At the DD-r2SCAN level, a pair made of Li at the Mg position and a vacant O site in rock-salt magnesium oxide (ground-state configuration in each charge state) (remark: not checked against measurements) shows a lowest diagonal component of the elastic dipole tensor in its principal axes, for charge state +1 and a Fermi level at the valence band edge (positive if it swells the crystal) of 1.3 eV, an intermediate principal component of the defect elastic dipole in charge state +1, Fermi energy at the valence-band maximum, positive for a defect that expands the host of 3.7 eV and a largest eigenvalue of the defect force-dipole tensor at charge +1, with the Fermi level at the valence band edge (positive when the defect expands the lattice) of 3.7 eV. According to harmonic transition-state theory on r2SCAN+rVV10//rev-vdW-DF2, the reaction MoH* + H* → Mo* + H2* on Mo/N-terminated β-Mo2N(001) (remark: the same calculation in rev-vdW-DF2 missed its lab check on barriers; only an estimate, as no saddle converged) has a log10 of the forward rate constant in s⁻¹ at 200 °C, per site at unit coverages of 3.0, a log10 of the forward rate constant in s⁻¹ at 300 °C, per site at unit coverages of 4.7, a log10 of the forward rate constant in s⁻¹ at 400 °C, per site at unit coverages of 6.0 and a log10(k_rev/s⁻¹) at 300 °C, per site at unit coverages of 10.6. At the RPBE + a Boltzmann size-effect model level, L12 ZrRh3 (Pm-3m) (averaged over orientations, single crystal with fully diffuse surfaces) (remark: not checked against measurements; its bulk resistivity comes from a calculation that missed its lab check) shows a resistivity of a 5 nm wide square wire at 295 K of 29.1 micro-ohm cm, a resistivity of a 10 nm wide square wire at 295 K of 21.2 micro-ohm cm, a resistivity of a 20 nm wide square wire at 295 K of 17.3 micro-ohm cm and a resistivity of a 50 nm wide square wire at 295 K of 15.0 micro-ohm cm. According to LAK on r2SCAN geometries, an O atom (bonded to 1 In, 1 Ga and 1 Zn; 3.26 Å from the defect) at interstitial H (charge -1; as a hydroxyl; nearest metals Zn at 2.6 Å, In at 2.8 Å, Ga at 2.9 Å, Ga at 2.9 Å and In at 3.1 Å) in low-density a-InGaZnO4 model with ρ = 5.53 g·cm⁻³ (remark: such values missed their lab check; a learned potential made the glass; it may ionize in a larger cell; metals trap two of the electrons, and in HSE06 such forms are almost never as stable as charge +1) has a C_Q(¹⁷O) of 4.35 MHz. According to rev-vdW-DF2, 3-atom Ti cluster supported on α-cristobalite SiO2(101) with a single-silanol density of 4.9 nm⁻² (most stable cluster geometry obtained, surface reaction not included) (remark: the same calculation in r2SCAN+rVV10 missed its lab check; rests on an intact structure that is metastable against reacting with the surface; the flat form isn't level) has an E_b/n relative to isolated adatoms (positive = attractive) of 1.62 eV, an E_f/atom, referenced to the bulk metal of 2.54 eV and a binding energy per atom relative to free atoms (positive = bound) of 2.85 eV. According to DD-PBE0 on HSE06 geometries, Fe at the Si position in 4H-silicon carbide (P63mc, no. 186) (4H polytype, charge +2, spin 1, on the hexagonal site of Si, about C3v symmetry, nucleus: C with 1 Fe at 1.91 Å and 3 Si at 1.92 to 1.93 Å, 1.91 Å from the atom with the most spin, mean of 3 alike) (remark: may be spin-contaminated) has an isotropic ¹³C hyperfine coupling constant of -9.59 MHz, a ¹³C anisotropic hyperfine parameter b (A∥ = a + 2b) of -4.03 MHz and a net spin within the atom's Voronoi cell of -0.092 electrons. At the HSE06-D3(BJ) on r2SCAN+rVV10 geometries level, a single Kr atom on freestanding graphene with a pore formed by removing one C₆ ring and replacing the 6 edge atoms with O (remark: r2SCAN+rVV10 missed its lab check on the few such cases measured; partly strain, at r2SCAN+rVV10's lattice constant) shows an energy of the penetration transition state with respect to the free gas of 0.68 eV and a permeation barrier height E(TS) − E(physisorbed) of 0.83 eV. According to ωB97M-V//ωB97X-D3(BJ), gaseous MoCp2H (name: bis(cyclopentadienyl)hydridomolybdenum) has a contribution of molybdenum 4d atomic orbitals to the molecular orbital that loses an electron on vertical ionization of 77 %, a contribution of carbon 2p atomic orbitals to the molecular orbital that loses an electron on vertical ionization of 22 % and an RMS radius of the orbital vacated by vertical ionization of 1.6 Å. According to PBE0-D3(BJ)//ωB97X-D3(BJ), the gas-phase electron-impact dissociative ionization B(CO) + e⁻ → B⁺ + CO + 2e⁻ (remark: not checked against measurements) has a thermochemical threshold at 0 K of 10.27 eV. According to rev-vdW-DF2, Nb_Mo in the outermost atomic layer of Mo(110) has a perpendicular height of niobium measured from the outermost atoms of the clean surface of 0.13 Å, an off-center displacement of Nb of 0.13 Å, a minimum Nb–Mo interatomic distance of 2.75 Å, an atoms-in-molecules (AIM) charge of niobium of 0.44 e and a maximum atomic displacement d_max in the host of 0.03 Å. According to DFT (LDA), wurtzite GaN co-doped with Zn (8.33% of cation sites) and Ta (4.17% of cation sites) (cell and ions relaxed to zero stress, one Ga42Zn4Ta2N48 SQS cell, single ferroelectric domain) (remark: the same calculation in r2SCAN+rVV10 missed its lab check) has a d33 of 3.3 pm/V, a d31 of -1.7 pm/V, a d15 of -3.4 pm/V and an effective d33,f of a film clamped by its substrate, along c of 2.39 pm/V. According to CCSD(T)//PBE0-D3(BJ), the gas-phase reaction Zr(nBu)Cl3 → ZrCl3 + nBu (remark: not checked against measurements) has a bond dissociation enthalpy, ΔH_298 of 284.1 kJ/mol. At the DFT-r2SCAN level, regular O atom near the a-Al2O3/a-In3GaZn2O8 interface (1.4 Å into the amorphous In3GaZn2O8 from interface 2, total charge +1, reaction: O-H → H on another O, sought towards the channel's middle) (remark: one path at one site in one model; not checked against measurements) shows an energy barrier from the initial state to the transition state of 0.29 eV, a reverse reaction barrier of 0.85 eV and a ΔE = E_final − E_initial of -0.56 eV. At the scalar-relativistic CCSD(T) level, a pair of neutral Ga and Bi atoms in vacuum (lowest state identified, atoms colliding head-on, vs. initial relative kinetic energy) (remark: not checked against measurements) shows a minimum interatomic separation R_min in a collision at 300 eV of 0.932 Å. According to RPBE ΔSCF on r2SCAN+rVV10 geometries, a surface Ti atom (bonded to 5 N, and to O of the adsorbate; level with the adsorbate-free surface's top heavy atom; one of 3 alike) beside reacted MeSO3H (split into CH3O2S (on Ti) and OH (on Ti)) on bare TiN (100) substrate (adsorbate coverage of 0.86 per nm²) (remark: its lab check passed, but had no case like this; other products may be lower) has a ΔBE(Ti 2p3/2) vs. the substrate peak of 0.36 eV. At the scalar-relativistic CCSD(T) level, a pair of neutral Kr and Sr atoms in vacuum (lowest state identified, atoms colliding head-on, vs. initial relative kinetic energy) (remark: not checked against measurements) shows a minimum interatomic separation R_min in a collision at 3000 eV of 0.447 Å.